Computed values

Compound  Symmetry  System  Functional  Remark  Energy of formation [eV]
Al₃CuNi  P3m1  Cu_{Ni}⁰ center, 30-atom supercell, elemental reference states  hybrid DFT (HSE06)  doubtful: it includes the strain energy of another functional's geometry  1.47